Within transition-state theory on ωB97M(2)//PBE0-D3(BJ) with Lindemann falloff, the gas-phase reaction Si(CH3)3(OC(CF3)(CHC(CF3)(O))) → Si(CH3)3(OH) + CF3CCC(CF3)O (remark: the same calculation in ωB97M-V missed its lab check on main-group rates) is found to have a log10 k(T, p) in s⁻¹ for T = 300 °C, p = 100 Pa, bath gas N$_2$ of -14.9.

inward diffusion of H at the Al(111) surface (2.0 H atoms/nm², from its most stable site up to 2.15 Å deep to that 2.15 to 4.3 Å deep, no tunneling) was studied in BEEF-vdW + harmonic transition-state theory on rescaled rev-vdW-DF2 geometries and vibrations, where its rate constant at 200 °C expressed as log₁₀(k/s⁻¹) equals 10.1, its rate constant at 300 °C expressed as log₁₀(k/s⁻¹) equals 10.6 and its rate constant at 400 °C expressed as log₁₀(k/s⁻¹) equals 11.0.